DFT results

Atomic H_ads on the (111) face of Co (cobalt) (Fm-3m) (non-reconstructed (332) vicinal, 11.3 Å terraces between close-packed type-B steps with triangular microfacets, H binding to 2 Co on the step edge and 1 at the step bottom, H–H spacing 7.3 Å along the step) was studied in GGA-PBEsol (remark: not checked against measurements; on a coarse k-mesh; may be a saddle), where its energy relative to the most stable step site equals 0.18 eV.
Atomic B_ads on the (111) face of Cu (copper) (Fm-3m) (unreconstructed, with the B step (close-packed, with a triangular microfacet), on the vicinal (332) surface with terraces 11.7 Å wide, one B per 7.6 Å of step, with B at the step, in an fcc hollow, bonded to 1 Cu of the terrace and 2 Cu of the step's edge) was studied in GGA-PBEsol (remark: not checked against measurements; on a coarse k-mesh; may be a saddle), where its energy relative to the most stable step site equals 0.97 eV.